Simulation summary

Crystal & Space group & System & Functional & Remark & Result \\
\hline
GeSi9C2 & P3m1 & on the lattice of SnSi9C2 & rMS-RPBEl & - & density of states within about 0.4 eV of the Fermi level 0.101 states/eV per atom \\
Na2LiSbS4 & I-4 & I-4 order with 33% unlike pairs & DFT-PBEsol & - & density of states within about 0.4 eV of the Fermi level 0.620 states/eV per atom; energy relative to the I-4 order with 100% unlike pairs 240.3 meV/atom \\
HfRuGe & Pnma & -0.5% biaxial strain in the (100) plane & optB88-vdW & - & density of states within about 0.4 eV of the Fermi level 0.445 states/eV per atom \\
Ru6Ag6CuNi3 & Fmm2 & +2.25% shear strain between [001] and [100] & r²SCAN+SOC & - & density of states within about 0.4 eV of the Fermi level 0.973 states/eV per atom \\
In2BN2Sb & P3m1 & - & MN15-L & - & density of states within about 0.4 eV of the Fermi level 0.122 states/eV per atom \\
Ta2MoPd9 & P4/mmm & +2.4% biaxial strain in the (001) plane & DFT-r2SCAN & - & density of states within about 0.4 eV of the Fermi level 0.676 states/eV per atom; spin polarisation near the Fermi level 37.98 %; largest spin moment on one atom 2.640 μB \\
Y8AsP3Sb4 & I4/mmm & - & r²SCAN+SOC & - & density of states within about 0.4 eV of the Fermi level 0.101 states/eV per atom \\
MgAu4P2 & P42/mnm & - & EV93 & - & density of states within about 0.4 eV of the Fermi level 0.162 states/eV per atom \\
Ti8Co7Ir & I4/mmm & at 8 GPa & DFT-PBEsol & - & density of states within about 0.4 eV of the Fermi level 1.101 states/eV per atom; spin polarisation near the Fermi level 9.92 %; largest spin moment on one atom 0.962 μB \\
SnGeIn4Se8 & R3m & - & r²SCAN-L & - & density of states within about 0.4 eV of the Fermi level 0.240 states/eV per atom \\
MnPd8 & I4/mmm & spins ferromagnetic & r²SCAN-L & - & density of states within about 0.4 eV of the Fermi level 1.176 states/eV per atom; spin polarisation near the Fermi level 4.46 %; largest spin moment on one atom 4.002 μB \\
Ti2TaMoGeSi & Pm & - & DFT-r2SCAN & - & density of states within about 0.4 eV of the Fermi level 0.658 states/eV per atom \\
TaAu3 & Pmmn & - & WC & - & density of states within about 0.4 eV of the Fermi level 0.391 states/eV per atom \\
Mn2FeCo4Ni5 & Pmm2 & +3% biaxial strain in the (001) plane, other dimensions held & DFT-PBEsol & - & density of states within about 0.4 eV of the Fermi level 1.290 states/eV per atom; spin polarisation near the Fermi level -7.84 %; largest spin moment on one atom 2.975 μB; mean in-plane stress, positive in tension 11.05 GPa \\
Ti5Ni6Al & Immm & on the lattice of Ti5Ru6Al & optB88-vdW & - & density of states within about 0.4 eV of the Fermi level 1.090 states/eV per atom \\
YCu2O4 & I41/a & -1.5% biaxial strain in the (001) plane & DFT-r2SCAN & - & density of states within about 0.4 eV of the Fermi level 0.237 states/eV per atom; spin polarisation near the Fermi level 86.58 %; largest spin moment on one atom 0.319 μB; energy relative to the unstrained cell 4.923 meV/atom; mean in-plane stress, positive in tension -4.555 GPa \\
Ba2Mg4Au2ZnCd & P4mm & - & DFT-r2SCAN & doubtful & density of states within about 0.4 eV of the Fermi level 0.563 states/eV per atom \\
PtNiSi2 & Pm & +0.8% biaxial strain in the (001) plane & DFT-PBEsol & - & density of states within about 0.4 eV of the Fermi level 0.277 states/eV per atom; energy relative to the unstrained cell 1.481 meV/atom; mean in-plane stress, positive in tension 2.252 GPa \\
W2Pd2AgAu & Imma & - & DFT-r2SCAN & - & density of states within about 0.4 eV of the Fermi level 0.441 states/eV per atom \\
FeCo9Pt2 & P3m1 & - & AM05 & - & density of states within about 0.4 eV of the Fermi level 1.004 states/eV per atom; spin polarisation near the Fermi level -52.44 %; largest spin moment on one atom 2.594 μB \\
CrCu5 & Cm & - & DFT-PBEsol & - & density of states within about 0.4 eV of the Fermi level 0.458 states/eV per atom; largest spin moment on one atom 2.719 μB \\
TaNb5W4Co2 & I4mm & on the lattice of TaNb5W4Mo2 & DFT-r2SCAN & - & density of states within about 0.4 eV of the Fermi level 0.737 states/eV per atom; spin polarisation near the Fermi level 22.03 %; largest spin moment on one atom 1.707 μB \\
Nb4Mo8IrRh3 & Cm & +1.5% biaxial strain in the (001) plane & r²SCAN+SOC & - & density of states within about 0.4 eV of the Fermi level 1.036 states/eV per atom \\
CaCoGe & Pnma & at 6 GPa & HISS & - & density of states within about 0.4 eV of the Fermi level 0.394 states/eV per atom; shear modulus (Hill average) 56.59 GPa; Young's modulus (Hill average) 146.5 GPa; enthalpy relative to the P4/nmm structure 157.1 meV/atom; Poisson's ratio (Hill average) 0.294; longitudinal speed of sound in a polycrystal 5.716 km/s \\
MnFe2Ga & P4/mmm & - & DFT-r2SCAN & not the ground state & density of states within about 0.4 eV of the Fermi level 0.678 states/eV per atom; spin polarisation near the Fermi level -6.84 %; largest spin moment on one atom 3.209 μB \\
HfZrCu2Ga2 & P-6m2 & -0.5% uniaxial strain along [0001] & BEEF-vdW & - & density of states within about 0.4 eV of the Fermi level 0.684 states/eV per atom; energy relative to the unstrained cell 0.074 meV/atom; uniaxial stress, positive in tension -0.431 GPa \\
Pt5Ni & P4/mmm & spins ferromagnetic & vdW-DF2 & - & density of states within about 0.4 eV of the Fermi level 1.485 states/eV per atom; spin polarisation near the Fermi level -9.85 %; largest spin moment on one atom 0.588 μB \\
Ga4Al2N3AsP2 & R3 & +1.6% biaxial strain in the (0001) plane & rMS-RPBEl & - & density of states within about 0.4 eV of the Fermi level 0.071 states/eV per atom \\
NbMn2Ga & Fm-3m & spins alternating (001) planes & HSE12 & - & density of states within about 0.4 eV of the Fermi level 0.323 states/eV per atom; spin polarisation near the Fermi level -20.29 %; largest spin moment on one atom 4.304 μB \\
HfPtCuIn & P4222 & - & DFT-r2SCAN & - & density of states within about 0.4 eV of the Fermi level 0.435 states/eV per atom; energy relative to the F-43m order 122.5 meV/atom \\
MnPd4CuGa2 & P4/mmm & at 1.5 GPa & DFT-PBEsol & - & density of states within about 0.4 eV of the Fermi level 0.403 states/eV per atom; largest spin moment on one atom 3.696 μB \\
Co3GeSi & Cmcm & spins alternating (100) planes & WC & - & density of states within about 0.4 eV of the Fermi level 0.898 states/eV per atom; largest spin moment on one atom 0.096 μB \\